Cu on Al's site in alpha-Al2O3 (R-3c) (charge 0, spin 1, about C3 symmetry, nucleus: Al with 6 O at 1.86 to 1.97 Å, 2.64 Å from the atom with the most spin) was studied in PBEsol on HSE06 geometries (remark: the isotropic part lacks core polarization), where its isotropic ²⁷Al hyperfine coupling a equals -4.14 MHz and its axial ²⁷Al hyperfine coupling b (A∥ = a + 2b) equals 0.62 MHz.
Within PBE0-D3(BJ)//ωB97X-D3(BJ), the gas-phase ion-pair formation e⁻ + RhHCl → RhH⁺ + Cl⁻ + e⁻ (remark: not checked against measurements) is found to have a thermochemical threshold energy at 0 K of 8.18 eV.
Within HSE06 ΔSCF on r2SCAN geometries, a Zn atom (with a share of the trapped electrons; neighbours O at 1.97, 2.17 and 2.19 Å; nearest metal Zn at 2.43 Å; 3.58 Å from the defect) at interstitial H (charge -1; as a hydroxyl; nearest metals Zn at 2.6 Å, In at 2.8 Å, Ga at 2.9 Å, Ga at 2.9 Å and In at 3.1 Å) in low-density amorphous structure of InGaZnO4 at 5.53 grams per cubic centimetre (remark: not checked against measurements; a learned potential made the glass; it may ionize in a larger cell; metals trap two of the electrons, and in HSE06 such forms are almost never as stable as charge +1; without the cell's charged background, about 0.2 eV higher per unit of positive charge) is found to have a core-level Zn 2p binding-energy shift (relative to its element's mean in the defect-free film) of -0.72 eV.
Within LAK on r2SCAN geometries, an O atom (bonded to 3 Ga; 3.86 Å from the defect) at interstitial H (charge +1; as a hydroxyl; nearest metals Ga at 2.4 Å, Zn at 2.5 Å, Zn at 2.5 Å, Ga at 2.7 Å and Ga at 2.8 Å) in amorphous ternary oxide containing gallium and zinc in a mole ratio of 2 to 1 (remark: such values missed their lab check; a learned potential made the glass) is found to have a quadrupole coupling C_Q of ¹⁷O of 5.03 MHz.
the capture of a free electron by vapor-phase GeF(OH)3 with dissociation to GeF(OH)2⁻ + OH was studied in B2GP-PLYP-D3(BJ)//ωB97X-D3(BJ) (remark: not checked against measurements), where its thermochemical threshold energy at 0 K equals 1.60 eV.
Bi substituting for Hf at the I2 intrinsic stacking fault on (0001) in Hf (#194) was studied in DFT-r2SCAN (remark: not checked against measurements), where its segregation energy (on the site nearest the fault plane, negative if bound) equals -0.635 eV.
MeCHO adsorbed on amorphous Si3N4 with 4.3 NH2 and 4.3 NH per nm² (coverage 0.86 per nm², reacted: its O on 1 Si, 1 of its C on 1 N, inserted into a surface bond, and in the surface 1 Si-N bond opened) was studied in ωB97M-V//r2SCAN+rVV10 (remark: not checked against measurements; one small patch, and a learned potential made the glass; the surface is metastable, as it has a lower form; other products may be lower), where its reactive adsorption energy from the gas (negative if exothermic) equals -1.59 eV.
An F atom (bonded to 3 Mo of the surface; one of 2 alike) of reacted MoF6 (split into F4Mo (on Mo) and 2 × F (on Mo)) on clean Mo(110) (coverage = 0.89/nm2) was studied in r2SCAN+rVV10 (remark: other products may be lower), where its shortest bond length F-Mo (to the surface) equals 2.13 Å, its longest bond length F-Mo (to the surface) equals 2.29 Å and its height above the adsorbate-free surface's top heavy atom equals 1.5 Å.
the reaction CH4* → CH3* + H* on Al-terminated RuAl(100) precovered with 7.4 CH3 per nm² (lateral cell area: 1.07 nm²) was studied in rev-vdW-DF2 (remark: the layer rearranges into a higher form than its reference, and a lower one may exist), where its C-H distance in the transition state (breaking bond) equals 1.54 Å, its magnitude of the transition state's imaginary frequency (rigid slab) equals 1394 cm-1, its net Bader charge on the adsorbate in the transition state equals -0.53 e and its zero-point correction to the forward barrier equals -0.12 eV.
gaseous AlOBr⁻ (doublet, anion of: bromooxoaluminium) was studied in ωB97X-D3(BJ), where its Al-O distance equals 1.632 Å, its Al-Br distance equals 2.406 Å and its Br-Al-O angle equals 127 degrees.
Within r2SCAN+rVV10, the reaction Hf* + 4 F* + SiBr4(g) → Hf vacancy + HfF3Br(g) + SiFBr3(g) at a top Hf atom (originally bonded to 5 F and 1 O) on a-HfO2 surface, F surface density 6.7 nm⁻² (A = 1.19 nm² per surface cell) (remark: this method missed its lab check on which materials etch; one patch of a glass that a learned potential made; the surface is metastable, as it has a lower form) is found to have an overall reaction energy per atom removed of 3.94 eV.
Within HISS, interstitial H in amorphous In-Ga-Zn oxide (In:Ga:Zn = 1:3:6) (mean over samples) (remark: a learned potential made the glass; not checked against measurements) is found to have a transition level below conduction band (+1/-1, between each charge's most stable site, counting only the hydride at -1) of -0.14 eV.
Within DFT-r2SCAN, a Fe substitutional on Si (Fe(Si)) in alpha-quartz SiO2 (ground-state configuration in each charge state) (remark: the supercell may bias an open shell's anisotropy; not checked against measurements) is found to have a lowest principal value of the elastic dipole (positive if it expands the crystal) (charge -1, Fermi level at the valence band top) of 1.1 eV, a middle principal value of the elastic dipole (positive if it expands the crystal) (charge -1, Fermi level at the valence band top) of 2.1 eV and a highest principal value of the elastic dipole (positive if it expands the crystal) (charge -1, Fermi level at the valence band top) of 6.1 eV.
Within DD-PBE0 on HSE06 geometries, As on N's site in wurtzite AlN (P63mc) (charge +1, spin 1/2, about C3v symmetry, nucleus: Al with 3 N at 1.85 to 1.88 Å and 1 As at 2.27 Å, 2.27 Å from the atom with the most spin, mean of 3 alike) (remark: the isotropic part lacks core polarization) is found to have an isotropic ²⁷Al hyperfine coupling a of -10.7 MHz and an axial ²⁷Al hyperfine coupling b (A∥ = a + 2b) of 1.80 MHz.
Within r2SCAN+rVV10, zinc blende Al0.75Sc0.25N doped with 8.33% Lu on the cation sites (zero stress, one Al32Sc12Lu4N48 special quasirandom structure (SQS)) is found to have a volume per cation site of 23.54 Å³.
the H in-diffusion saddle point for the mixed Co–Si termination of CoSi2(110) (H at 1.2 at./nm², between its strongest binding sites on the surface and within 2.15 Å below it) was studied in rev-vdW-DF2, where its vibrational frequency of H in the fixed host (lower of two modes across the path) equals 948 cm⁻¹ and its vibrational frequency of H in the fixed host (higher of two modes across the path) equals 1309 cm⁻¹.
C at the coincidence interface of Mo(110) with bcc Ta(110) (one solute atom per 0.63 nm², matched at 9:8 surface cells, rotated by 19.5°, Ta strained by 1.1% and 1.1%) was studied in DFT-PBEsol (remark: the same calculation in r2SCAN missed its lab check; an idealized interface, with no sites tried inside the Ta; an atom of the conductor has entered the other material), where its Rice-Wang change in the work of separation per solute atom (negative if embrittling) (solute on the Ta fracture surface) equals -1.38 eV.
the He–Hf pair (neutral atoms, isolated) (ΔE = E_pair − ΣE_atom, lowest electronic state identified) was studied in scalar-relativistic MP2 (remark: not checked against measurements; lacks spin-orbit coupling, which matters here), where its interaction energy (2 Å apart) equals 0.546 eV, its interaction energy (2.2 Å apart) equals 0.416 eV, its interaction energy (2.4 Å apart) equals 0.331 eV, its interaction energy (2.6 Å apart) equals 0.264 eV, its interaction energy (2.8 Å apart) equals 0.189 eV and its interaction energy (3 Å apart) equals 0.119 eV.
Within RPBE, the Si adatom on Ni/Si-terminated L12 Ni3Si(111) (ideal cut) (remark: the same calculation in r2SCAN missed its lab check on pure metals' adatoms; uses lower magnetic states in which it wasn't relaxed) is found to have a migration barrier of 0.64 eV and an activation energy of diffusion, formation plus migration (stoichiometric crystal at 300 °C) of 1.46 eV.
BH3 adsorbed on bare NiAl(110) (coverage 1.08 per nm², intact) was studied in r2SCAN+rVV10 (remark: this method missed its lab check), where its adsorption energy (against half a free B2H6 molecule) equals -0.78 eV.
The reaction SiH2(g) + Cl* → SiH2Cl* (insertion in a surface bond) at a surface Ge atom next to Ge on Cl-covered Si(001)-2×1 (2.36 nm² cell) was studied in HSE06-D3(BJ)//r2SCAN+rVV10 (remark: not checked against measurements; a lower path may exist), where its activation barrier (from the adsorbed state) equals 0.03 eV and its reverse barrier equals 1.46 eV.
the third transition state in the aqueous cleavage of the Si-Si bond of Si(SiH3)F2-SiH3 (a cluster model of silicon) by HF2⁻ (3 further explicit waters, etchant at 1 mol/L, associative path; at this point: Si-Si breaks) was studied in ωB97M-V/SMD//B3LYP-D4, where its Si-Si Wiberg bond order (bond to the leaving group) equals 0.12, its intrinsic atomic orbital charge on the central Si equals 1.63 e and its intrinsic atomic orbital charge on the leaving Si equals -0.24 e.
Within ωB97X-D3(BJ), gaseous HfCp(OH)3⁻ (doublet, anion of: (cyclopentadienyl)trihydroxohafnium) (remark: the ion is at best metastable) is found to have a smallest O-Hf-O angle of 80 degrees and a largest O-Hf-O angle of 146 degrees.
the reaction TiCpCl2* + AlH3Cl* → TiHCpCl2* + AlH2Cl* on Al-terminated γ-TiAl(110) was studied in rev-vdW-DF2 (remark: the barrier may be far too high, as the path may not begin at the reactant's lowest pose; further bonds break past the saddle), where its Al-H distance in the transition state (breaking bond) equals 2.06 Å, its Ti-H distance in the transition state (forming bond) equals 2.49 Å, its magnitude of the transition state's imaginary frequency (rigid slab) equals 380 cm-1, its net Bader charge on the adsorbate in the transition state equals -2.49 e and its zero-point correction to the forward barrier equals -0.05 eV.